ordered Ba0.5Ca0.5TiO3 (space group P4/mmm), -0.8% uniaxial strain along [110]; r²SCAN; energy difference ΔE with respect to the unstrained lattice 0.816 meV per atom; tension-positive uniaxial stress -2.420 GPa